First-principles data

Formula	Functional	Remark	Energy difference ΔE relative to the bulk P63mc wurtzite polymorph [meV per cation]
bulk zinc blende (F-43m) AlN	LDA on r²SCAN+rVV10 geometries	not checked against measurements	45.3